Calculated properties

compound  case  functional  remark  result
CoSi2(001)/Si0.5Ge0.5(001) interface with Se substituted for Ge or Si  1.62×10¹⁴ per cm²  HSE06 hybrid DFT  a lone dopant may differ; an idealized interface; the same calculation in r2SCAN failed its lab check  n-type SBH modulation by the interfacial dopant, relative to the undoped contact 0.05 eV
crystalline Cu3Ta on amorphous Al2O3  -  r²SCAN with HSE06 band edges  a learned potential made the glass; doubtful  Φ_Bp 4.235 eV
TbHg (100)/Ca2ZnN2 (001)  -  r²SCAN+rVV10  this method failed a lab check: work of separation  interface separation energy 2.37 J/m²
cubic La (100)/SrZnF4 (001)  -  r²SCAN+rVV10  this method failed a lab check: work of separation  interface separation energy 1.99 J/m²